TaAl3 (tantalum trialuminide) (space group I4/mmm, no. 139) (D0₂₂, ideal tension in [101], relaxed transverse and shear stresses) was studied in RPBE (remark: the same calculation in r2SCAN missed its lab check), where its ideal tensile strength (first maximum of the true stress) equals 17.4 GPa.
Within r2SCAN with semicore states, an O atom (bonded to 3 Ga at 1.86 to 1.89 Å) in non-crystalline In-Ga oxide of metal composition In:Ga = 1:5 (no defects, quench #4) (remark: such values missed their lab check; a learned potential made the glass) is found to have a ¹⁷O quadrupolar coupling constant C_Q of 5.57 MHz.
Within rev-vdW-DF2//r2SCAN+rVV10, the ligand transfer O* + SiF4 → O-SiF3* + F*, which hands F to a top Zr atom (originally bonded to 6 O) on bare m-ZrO2(-111) surface (cell area 1.33 nm²) (remark: not checked against measurements; a higher saddle may lie on the way; the saddle covers only a later part of the step) is found to have a ΔE‡ relative to the adsorbed state of 0.08 eV and an ETS − E_separated reactants of -1.50 eV.
A Nb atom occupying a Mg lattice site (Nb_Mg) in MgO (magnesium monoxide) (charge +3, atom: O with 1 Nb at 1.99 Å and 5 Mg at 2.18 to 2.29 Å, 2.0 Å from the defect) was studied in PBEsol ΔSCF on r2SCAN geometries (remark: such values missed their lab check), where its O 1s core-level shift relative to the perfect crystal equals 2.18 eV.
the second intermediate in the aqueous cleavage of the Si-O bond of Si(OH)3-OH by H2PO4⁻ (3 further explicit waters, etchant at 1 mol/L, associative path; at this point: adduct) was studied in B3LYP-D4/C-PCM, where its Si–O_LG distance (LG: leaving group) equals 1.668 angstrom.
Within optB88-vdW//rev-vdW-DF2, the reaction 3 MoO2Br2(g) + 4 N2H4(g) → Mo(s) + 2 MoOBr3(g) + 4 H2(g) + 4 N2(g) + 4 H2O(g) (remark: this method missed its lab check, putting depositions too far uphill) is found to have a ΔE_elec of reaction of -0.48 eV, a Gibbs free energy change at 200 °C for gaseous reactants and products each at 1 bar of -6.32 eV, a Gibbs free energy change at 300 °C for gaseous reactants and products each at 1 bar of -7.29 eV and a Gibbs free energy change at 400 °C for gaseous reactants and products each at 1 bar of -8.27 eV.
layered hexagonal AlN (layers constrained to be planar) with 25% of all cations replaced by Y, exclusively in alternate basal planes (no external stress, supercell composition Al36Y12N48) was studied in r2SCAN+rVV10 (remark: not checked against measurements), where its cell length a equals 3.566 angstrom and its unit-cell edge c equals 4.275 angstrom.
Within HSE, a Mo atom occupying a Sn lattice site (Mo_Sn) in rutile tin(IV) oxide (space group P42/mnm, no. 136) (charge 0, spin 1, about C2h symmetry, nucleus: O with 1 Mo at 2.01 Å and 2 Sn at 2.09 Å, 2.01 Å from the atom with the most spin, mean of 2 alike) is found to have a ¹⁷O isotropic hyperfine coupling constant of 3.92 MHz, a uniaxial hyperfine constant b of the oxygen-17 nucleus (A∥ = a + 2b) of 1.71 MHz, a ¹⁷O NQCC of 4.34 MHz, an asymmetry of the EFG tensor of 0.14, a Voronoi atomic spin population ρ of 0.019 electrons and a net s-electron spin within the atom's projector augmented-wave sphere of -0.001 electrons.
H at an interstitial site complexed with an In vacancy defect (H_i–Vac_In) in InP (indium monophosphide) (charge -1, spin 1/2, about Cs symmetry, nucleus: In with 4 P at 2.54 to 2.57 Å, 2.56 Å from the atom with the most spin, mean of 2 alike) was studied in PBEsol on HSE06 geometries, where its Voronoi atomic spin population ρ equals 0.007 electrons.
The band of the antisymmetric C-H stretch of CH2 bonded to C and N (mixed with the antisymmetric C-H stretch of CH3 bonded to N; one mode per cell) at the reacting site after the step (O)2Hf(NEtMe)2* + H2O → (O)2Hf(NEtMe)(OH)* + HNEtMe (earlier: Hf(NEtMe)4 binds at O-H and loses NEtMe as HNEtMe, then the grafted group loses NEtMe as HNEtMe to another O-H) on OH-terminated amorphous SiO2 (4.1 OH nm⁻²) (simulation cell of 1.5 nm²) was studied in GGA-PBEsol (remark: such values missed their lab check in r2SCAN+rVV10; one small patch, and a learned potential made the glass; the product may have lower forms), where its harmonic frequency ω equals 2954 cm⁻¹.
Within optB86b-vdW on r2SCAN geometries, Pd migration by the vacancy mechanism in MoSi2 (space group I4/mmm) (on Mo's site, paired with a vacancy of Mo, rich limits set by the pure elements or spontaneous vacancies, ignoring other compounds) (remark: the same calculation in r2SCAN missed its lab check; may not be converged with the cell's size; an upper bound; diffusion in real samples may be far faster) is found to have an activation energy for diffusion including vacancy formation in the molybdenum-rich limit of 9.24 eV and an activation energy for diffusion including vacancy formation in the silicon-rich limit of 7.87 eV.
Within HSE, substitutional Zn on an Al site near the amorphous Al2O3/amorphous InGaZnO4 interface (site in the amorphous InGaZnO4 film, 0.0 Å off interface 1, CN = 5 (O)) (remark: one site in one model; a metastable level; the glass itself may hold the carrier; involves a charge at which the stack's own anions bond to each other; this method missed its lab check; includes rebonding) is found to have a mass-weighted displacement ΔQ between charge states +1 and 0 of 13.8 amu^½ Å.
Within LAK on r2SCAN geometries, an O atom (bonded to 2 Ga and 1 Zn at 1.85 to 2.11 Å) in amorphous InGaZnO_x (In/Ga/Zn molar ratio 2/3/1) (no defects, quench #3) (remark: such values missed their lab check; a learned potential made the glass) is found to have a ¹⁷O quadrupolar coupling constant C_Q of 4.88 MHz.
an SnS-type monolayer of Si2SeTe (Si and Se above, Si and Te below) (in a form with the polar displacement turned along the zigzag axis, on the polar form's lattice) was studied in r²SCAN (remark: not checked against measurements; the gap closes away from the polar form, so it's sensitive to the k-mesh), where its relative energy E_rel with the polar configuration as reference equals 762.11 meV per 4-atom cell.
Within HSE, a Rh atom occupying a Zn lattice site (Rh_Zn) in ordered Mg0.5Zn0.5Se (space group P-4m2, no. 115) (chemically ordered alloy) is found to have a luminescence band width at 300 K for capture of a hole by the defect with charge -1 of 0.37 eV.
Within rev-vdW-DF2, an ordered monolayer of the alkyne C10H18 (R-C≡CH → RCC* + ½ H2, R = octyl) on bare Pt(111) surface (grafting density 3.75 molecules/nm², 1 per simulation cell) (remark: this kind of calculation missed its lab check; such changes were mostly too negative) is found to have an overlayer-induced change in work function ΔW of -2.35 eV.